DFT results

crystal & system & functional & spin density integrated over the atom's Voronoi cell [electrons] & integrated s spin density inside the atomic PAW sphere [electrons] & p-orbital spin population in the atom's PAW sphere [electrons] & atomic d spin population ρ$_{d}$ (PAW sphere) [electrons] \\
\hline
Si-I & Zn-vacancy complex, charge -2, spin 1, about C3v symmetry, nucleus: Si with 4 Si at 2.36 to 2.37 Å, 3.99 Å from the atom with the most spin, mean of 3 alike & HSE06 & 0.024 & 0.002 & 0.009 & 0.001 \\